Calculated properties

We ran HSE06 on orthorhombic Ba₃BiBrCaTe₂ (Immm) (remark: doubtful: the cell and its end members may not have kept one structure) and found that its excess enthalpy over a mechanical mixture of I4/mmm Ba₄BiTe₂Br and I4/mmm Ca₄BiTe₂Br is 36.16 meV atom⁻¹.